Calculated properties

Within ωB97M-V/SMD//B3LYP-D4, the first transition state in the aqueous cleavage of the Ge-F bond of Ge(OH)3-F by HF with H3O⁺ (3 further explicit waters, etchant at 1 mol/L, its parts already together, associative path; at this point: Ge-F forms and H transfer) is found to have a WBI of the Ge–F bond to the leaving group of 0.61, a q_IAO(central Ge) of 1.85 e, an IAO-derived partial atomic charge on the F being displaced of -0.58 e and a WBI of the forming Ge–F bond of 0.10.